First-principles data

HSE06 gives the (101) face of Mg5Au3 (I4/mcm) (11.9 Å film) a calculated electronic band gap of 0.0 eV.

r²SCAN predicts that As_{Se} (3-fold site) in RbTlCdSe2 (C2/m) (1 in 12) has a substitution energy of 2.1 eV.